Simulation summary

amorphous Te0.616Ge0.17Se0.164Sb0.05 by HSE06 hybrid DFT (remark: a learned potential made the glass) → calculated band gap Eg excluding band-tail states 1.400 eV
amorphous Se0.72Si0.17As0.11 by r²SCAN+D3 (remark: a learned potential made the glass) → calculated band gap Eg excluding band-tail states 1.951 eV
amorphous Se0.68As0.32 by HSE06 hybrid DFT (remark: a learned potential made the glass) → calculated band gap Eg excluding band-tail states 2.162 eV
amorphous Ge34Sb19As7Se40 by HSE06 hybrid DFT (remark: a learned potential made the glass) → calculated band gap Eg excluding band-tail states 1.573 eV
amorphous S0.48Ge0.31Si0.11Sb0.1 by HSE06 hybrid DFT (remark: a learned potential made the glass) → calculated band gap Eg excluding band-tail states 2.160 eV
amorphous As0.39Se0.302Te0.218Ga0.09 by HSE06 hybrid DFT (remark: a learned potential made the glass) → calculated band gap Eg excluding band-tail states 1.741 eV
amorphous Se0.77Ge0.23 by HSE06 hybrid DFT (remark: a learned potential made the glass) → calculated band gap Eg excluding band-tail states 2.368 eV
amorphous Te0.8Ge0.12Ga0.08 by HSE06 hybrid DFT (remark: a learned potential made the glass) → calculated band gap Eg excluding band-tail states 1.226 eV
amorphous S0.678Ge0.23Te0.092 by HSE06 hybrid DFT (remark: a learned potential made the glass) → calculated band gap Eg excluding band-tail states 2.630 eV
amorphous As40Sb20Te28Se12 by r²SCAN+D3 (remark: a learned potential made the glass) → calculated band gap Eg excluding band-tail states 1.123 eV
amorphous Te0.67Ge0.33 by HSE06 hybrid DFT (remark: a learned potential made the glass) → calculated band gap Eg excluding band-tail states 1.229 eV
amorphous Se0.47As0.39Si0.08Ge0.06 by HSE06 hybrid DFT (remark: a learned potential made the glass) → calculated band gap Eg excluding band-tail states 2.192 eV
amorphous As26S74 by HSE06 hybrid DFT (remark: a learned potential made the glass) → calculated band gap Eg excluding band-tail states 2.882 eV
amorphous Se0.79As0.21 by HSE06 hybrid DFT (remark: a learned potential made the glass) → calculated band gap Eg excluding band-tail states 2.230 eV
amorphous Te0.71Si0.15As0.14 by HSE06 hybrid DFT (remark: a learned potential made the glass) → calculated band gap Eg excluding band-tail states 1.510 eV
amorphous Ge21Si5Te74 by r²SCAN+D3 (remark: a learned potential made the glass) → calculated band gap Eg excluding band-tail states 0.988 eV
amorphous Te0.697Se0.113Sb0.11Ge0.08 by HSE06 hybrid DFT (remark: a learned potential made the glass) → calculated band gap Eg excluding band-tail states 1.235 eV
amorphous Se0.84Si0.16 by HSE06 hybrid DFT (remark: a learned potential made the glass) → calculated band gap Eg excluding band-tail states 2.459 eV
amorphous Se0.396S0.214Sb0.2Si0.19 by HSE06 hybrid DFT (remark: a learned potential made the glass) → calculated band gap Eg excluding band-tail states 2.477 eV
amorphous Te0.334Se0.296Ge0.22Sb0.15 by HSE06 hybrid DFT (remark: a learned potential made the glass) → calculated band gap Eg excluding band-tail states 1.610 eV
amorphous S0.569Se0.221Ge0.21 by HSE06 hybrid DFT (remark: a learned potential made the glass) → calculated band gap Eg excluding band-tail states 2.888 eV
amorphous Sb24Ge16Se60 by HSE06 hybrid DFT (remark: a learned potential made the glass) → calculated band gap Eg excluding band-tail states 2.041 eV
amorphous Ge30Sb13Se44.5S12.5 by r²SCAN+D3 (remark: a learned potential made the glass) → calculated band gap Eg excluding band-tail states 1.558 eV
amorphous Se0.329Sb0.22S0.201Si0.13Ge0.12 by HSE06 hybrid DFT (remark: a learned potential made the glass) → calculated band gap Eg excluding band-tail states 2.114 eV
amorphous Se0.52As0.48 by HSE06 hybrid DFT (remark: a learned potential made the glass) → calculated band gap Eg excluding band-tail states 2.075 eV
amorphous Te0.469Se0.231Sb0.22Si0.08 by r²SCAN+D3 (remark: a learned potential made the glass) → calculated band gap Eg excluding band-tail states 1.188 eV
amorphous Se0.83Si0.17 by r²SCAN+D3 (remark: a learned potential made the glass) → calculated band gap Eg excluding band-tail states 1.882 eV
amorphous Se0.382As0.32Ge0.22Te0.078 by HSE06 hybrid DFT (remark: a learned potential made the glass) → calculated band gap Eg excluding band-tail states 1.855 eV